Simulation summary

| formula | symmetry | case | functional | result |
|---|---|---|---|---|
| orthorhombic AuGeS | Amm2 | - | r2SCAN meta-GGA | zz component of the Au electric-field-gradient tensor in its principal axis system 24.9 ×10²¹ V/m²; asymmetry parameter of the electric field gradient at Au 0.03; absolute value of the nuclear quadrupole coupling constant of gold 330 MHz; Au NQR frequency ν$_{NQR}$ (highest line) 165 MHz |
| cubic KMnF$_{3}$(110)/orthorhombic GdScO$_{3}$(001) stack | - | - | r²SCAN+rVV10 | interfacial dipole energy 0.67 eV |
| hexagonal Nb$_{3}$VSe$_{6}$ | P6$_{3}$22 | - | r²SCAN + SOC | magneto-crystalline anisotropy energy density K$_{MCA}$ 0.030 MJ/m³; magnetocrystalline energy 0.037 meV per magnetic atom |
| orthorhombic Sc$_{2}$Pd$_{5}$Au | Pbam | Mössbauer hyperfine parameters of 197Au | r2SCAN meta-GGA | quadrupole splitting (QS) at the Au site -1.66 mm/s; zz component of the Au electric-field-gradient tensor in its principal axis system -15.7 ×10²¹ V/m²; asymmetry parameter of the electric field gradient at Au 0.02 |
| orthorhombic Rb$_{2}$Pd$_{3}$Se$_{4}$ | Fddd | - | r²SCAN+rVV10 and r²SCAN | m*$_{pol}$ (electron) 1.0 m_e; polaron effective mass m$_{p}$* (holes) 2.1 m_e |
| tetragonal Mn$_{5}$Sn$_{7}$ | I4mm | - | r²SCAN + SOC | magneto-crystalline anisotropy energy density K$_{MCA}$ -1.21 MJ/m³; magnetocrystalline energy -0.39 meV per magnetic atom |
| monoclinic K$_{3}$NpTi$_{2}$Te$_{6}$ | C2/m | - | r²SCAN+rVV10 | E$_{hull}$ 24 meV atom⁻¹ |
| hexagonal K$_{3}$ScSi$_{2}$O$_{7}$ | P6$_{3}$/mmc | at 300 K | r2SCAN meta-GGA | 50% quantile of the κ$_{L}$-weighted phonon frequency distribution for a 100 nm grain size 146 cm^-1 |